DFT results

HSE06 predicts that Fe_{C} in 4H-SiC (site 2a, first coordination shell 4 × Si, average site–Si distance 1.89 Å) has a nearest-neighbour distance d_NN of Fe (neighbour: Si), charge 0 of 2.05 Å, a Fe displacement from the ideal lattice site, charge state 0 of 1.12 Å, a nearest-neighbour distance d_NN of Fe (neighbour: C), charge -2 of 2.06 Å and a Fe displacement from the ideal lattice site, charge state -2 of 1.71 Å.